| crystal | system | theory | remark | result |
|---|---|---|---|---|
| germanium (111), monolayer hydrogen-terminated (one H per top Ge atom), after 7.2 H per nm² are replaced by bromine | reaction H(surface) + HBr(g) → Br(surface) + H2(g), cell area 1.25 nm² | HSE06//r²SCAN+rVV10 | r2SCAN+rVV10 missed its lab check on metals | mean reaction energy (from zero up to this coverage) -0.54 eV; mean reaction energy (from 4.8 per nm² up to this coverage) -0.39 eV |
| clean bixbyite Y2O3(111) with 1.5 O/nm² exchanged for S | reaction O(surface) + 1/2 S2(g) → S(surface) + 1/2 O2(g), cell area 1.94 nm² | RPBE//r²SCAN+rVV10 | not checked against measurements | mean reaction energy (from zero up to this coverage) 1.52 eV |
| initially bare tetragonal SrTiO3(001), TiO2-ended, after adsorbing 0.8 HCl per nm² | reaction HCl(g) → HCl(surface, split or whole), 1.21 nm² cell | RPBE//r²SCAN+rVV10 | not checked against measurements | mean reaction energy (from zero up to this coverage) -1.38 eV |
| initially bare Rh(100), after adsorbing 10.5 I per nm² | reaction HI(g) → I(surface) + 1/2 H2(g), 1.15 nm² cell | rev-vdW-DF2//r²SCAN+rVV10 | r2SCAN+rVV10 missed its lab check; a rebuilt layer, which a real surface needn't reach; r2SCAN+rVV10's magnetism here may be an artefact | mean reaction energy (from zero up to this coverage) -1.56 eV |